B$_{2}$CaCo$_{2}$ [Fddd] | r²SCAN | enthalpy of formation -0.31 eV per atom
Pb$_{2}$PoSe [R$\bar{3}$m] | r²SCAN | mean atomic volume 33.1 Å³/atom